Calculated properties

a-InGaZnO4 at a low density of 4.75 g/cm³, O atom (bonded to 1 In and 3 Zn at 1.95 to 2.06 Å), no defects, quench #3; r2SCAN with semicore states (remark: such values missed their lab check; a learned potential made the glass); ¹⁷O quadrupole coupling C_Q (eQV_zz/h) -2.59 MHz
a-In–Ga–Zn–O with cation ratio In:Ga:Zn = 1:1:4, O atom (bonded to 2 In, 1 Ga and 1 Zn at 1.89 to 2.28 Å), no defects, quench #3; LAK on r2SCAN geometries (remark: such values missed their lab check; a learned potential made the glass; the sign means little, as η is near 1); ¹⁷O quadrupole coupling C_Q (eQV_zz/h) -2.09 MHz
a-In–Ga–Zn–O with cation ratio In:Ga:Zn = 2:1:1, O atom (neighbours Ga at 1.89 Å (which has 3 O), Zn at 1.98 Å (4 O), In at 2.09 Å (5 O); 2.6 Å from the defect) at an O vacancy (charge 0; the missing O was bonded to 2 In and 1 Ga; nearest metals Ga at 1.6 Å, In at 1.7 Å, In at 2.2 Å, Zn at 3.8 Å and In at 3.9 Å); LAK on r2SCAN geometries (remark: such values missed their lab check; a learned potential made the glass); ¹⁷O quadrupole coupling C_Q (eQV_zz/h) 5.51 MHz; electric field gradient asymmetry parameter 0.66
non-crystalline In-Zn oxide of metal composition In:Zn = 2:1, O atom (bonded to 4 In at 2.14 to 2.28 Å) (the 2nd highest in coupling of 3 such), no defects, quench #1; DFT-r2SCAN (remark: such values missed their lab check; a learned potential made the glass); ¹⁷O quadrupole coupling C_Q (eQV_zz/h) -1.48 MHz; electric field gradient asymmetry parameter 0.37
a-In–Ga–Zn–O with cation ratio In:Ga:Zn = 3:1:1, O atom (neighbours Zn at 1.96 Å (which has 4 O), Zn at 1.98 Å (5 O), Zn at 2.11 Å (4 O), In at 2.14 Å (5 O); 2.5 Å from the defect) at interstitial H (charge -1; as H on metal; nearest metals Ga at 1.7 Å, In at 1.8 Å, Zn at 2.7 Å, In at 3.2 Å and In at 3.3 Å); HSE06 on r2SCAN geometries (remark: such values missed their lab check; a learned potential made the glass; usually not the lowest form at this charge); ¹⁷O quadrupole coupling C_Q (eQV_zz/h) -3.33 MHz; electric field gradient asymmetry parameter 0.39
non-crystalline In-Zn oxide of metal composition In:Zn = 1:1, O atom (bonded to 3 In and 1 Zn; 3.96 Å from the defect) at interstitial H (charge +1; as a hydroxyl; nearest metals Zn at 2.4 Å, Zn at 2.6 Å, In at 2.6 Å, In at 2.8 Å and In at 3.0 Å); HSE06 on r2SCAN geometries (remark: such values missed their lab check; a learned potential made the glass); ¹⁷O quadrupole coupling C_Q (eQV_zz/h) 2.51 MHz
a-In–Ga–Zn–O with cation ratio In:Ga:Zn = 5:1:3, O atom (bonded to 3 In and 1 Zn at 2.07 to 2.24 Å), no defects, quench #3; LAK on r2SCAN geometries (remark: such values missed their lab check; a learned potential made the glass); ¹⁷O quadrupole coupling C_Q (eQV_zz/h) -0.78 MHz
amorphous In-Ga-Zn oxide (In:Ga:Zn = 4:2:3), O atom (bonded to 1 In and 2 Ga at 1.85 to 2.19 Å), defect-free, quenched sample 5; HSE06 on r2SCAN geometries (remark: such values missed their lab check; a learned potential made the glass); ¹⁷O quadrupole coupling C_Q (eQV_zz/h) 4.95 MHz
a-In–Ga–Zn–O with cation ratio In:Ga:Zn = 10:1:1, O atom (bonded to 3 In; to 4 In without the defect; 1.83 Å from the defect) at an O vacancy holding one H (charge -1; as H on metal; the missing O was bonded to 4 In; nearest metals In at 2.2 Å, In at 2.2 Å, In at 2.2 Å, In at 2.3 Å and In at 3.6 Å); DFT-r2SCAN (remark: such values missed their lab check; a learned potential made the glass; it may ionize in a larger cell; metals trap two of the electrons, and in HSE06 such forms are almost never as stable as charge +1; the sign means little, as η is near 1); ¹⁷O quadrupole coupling C_Q (eQV_zz/h) 2.64 MHz; electric field gradient asymmetry parameter 1
amorphous In-Ga-Zn oxide (In:Ga:Zn = 3:1:2), O atom (bonded to 2 In and 2 Zn; 2.68 Å from the defect) at an O vacancy holding one H (charge -1; as H on metal; the missing O was bonded to 3 In and 1 Zn; nearest metals In at 1.7 Å, In at 2.1 Å, In at 2.5 Å, In at 2.7 Å and Zn at 3.7 Å); HSE06 on r2SCAN geometries (remark: such values missed their lab check; a learned potential made the glass; it may ionize in a larger cell; metals trap two of the electrons, and in HSE06 such forms are almost never as stable as charge +1); ¹⁷O quadrupole coupling C_Q (eQV_zz/h) -3.35 MHz
a-In–Ga–Zn–O with cation ratio In:Ga:Zn = 4:1:1, O atom (bonded to 2 In and 1 Zn at 1.98 to 2.09 Å), no defects, quench #1; DFT-r2SCAN (remark: such values missed their lab check; a learned potential made the glass); ¹⁷O quadrupole coupling C_Q (eQV_zz/h) 6.16 MHz; electric field gradient asymmetry parameter 0.19
non-crystalline Ga2O3, O atom (bonded to 3 Ga; 2.04 Å from the defect) at interstitial H (charge -1; as a hydroxyl; nearest metals Ga at 2.5 Å, Ga at 2.5 Å, Ga at 2.6 Å, Ga at 2.7 Å and Ga at 2.7 Å); DFT-r2SCAN (remark: such values missed their lab check; a learned potential made the glass; metals trap two of the electrons, and in HSE06 such forms are almost never as stable as charge +1; includes a lasting rearrangement of the glass); ¹⁷O quadrupole coupling C_Q (eQV_zz/h) 5.45 MHz; electric field gradient asymmetry parameter 0.39